Simulation summary

According to rev-vdW-DF2, the band of the O-H stretch of weakly hydrogen-bonded OH bonded to Si (the lower in wavenumber of 2 such; one mode per cell) at the reacting site before the step O-H* + GaMe3 → O-GaMe2* + CH4 on OH-terminated α-cristobalite SiO₂(101) with 4.9 single Si-OH groups per nm² (A_cell = 1.6 nm²) (remark: such values missed their lab check in r2SCAN+rVV10) has a harmonic frequency of 3540 cm^-1.